According to HSE06, Al2AsBi in I-42d, tetragonal has a theoretical band-gap energy of 1.4 eV.

At the r2SCAN level, Co2Re in Fd-3m, cubic shows a theoretical band-gap energy of 0.0 eV.